Computed values

With ωB97M-V/SMD//B3LYP-D4, we obtain for the breaking of the Si-Ge bond in a cluster model of SiGe, Si(SiH₃)₂(OH)-GeH₃, on reaction with F⁻ in the aqueous phase (3 further explicit waters, etchant at 1 mol/L, associative path) (remark: this method missed its lab check; no saddle was found, so a constrained structure stands in for it) an electronic energy of the second transition state relative to the separated reactants (Si-Ge breaks) of -44.7 kJ/mol.
With ωB97M-V/SMD//B3LYP-D4, we obtain for the oxidative attack of aqueous H₂O₂, accompanied by the F⁻ ion, on the Ge–Si bond of the SiGe model cluster GeH(OH)₂-SiH₃ (3 further explicit waters, etchant at 1 mol/L, its parts already together, multistep oxidation) (remark: this method missed its lab check; no saddle was found, so a constrained structure stands in for it) an electronic energy of the second transition state relative to the separated reactants (Ge-Si breaks) of -27.8 kJ/mol, an electronic energy of the third transition state relative to the separated reactants (Si-O forms and H transfer) of -30.0 kJ/mol and an electronic energy of the fourth transition state relative to the separated reactants (Si-F breaks and H transfer) of -14.1 kJ/mol.
With ωB97M-V/SMD//B3LYP-D4, we obtain for Si(OH)₂F-CH₂SiH₃ Si-C bond oxidation by aqueous H₂O₂, cluster model of SiC or SiCO (3 further explicit waters, etchant at 1 mol/L, multistep oxidation) (remark: this method missed its lab check; probably too high, as this functional overestimates saddles with a long O-O bond) an electronic energy of the second transition state relative to the separated reactants (C-O forms, Si-C breaks, O-O breaks and H transfer) of 84.4 kJ/mol.
Calculations on the aqueous cleavage of the Y-O bond of Y(OH)2(H2O)-OY(OH)2(H2O) (a cluster model of Y2O3) by F⁻ (3 further explicit waters, etchant at 1 mol/L, a path on which the metal first binds the new group) with ωB97M-V/SMD//B3LYP-D4 (remark: this method missed its lab check; includes the metal's uptake of water; the metal may hold too few waters; forms with a further bridge, which can be much lower, were left out) yield an electronic energy of the second transition state relative to the separated reactants (Y-O breaks and H transfer) of -117.4 kJ/mol.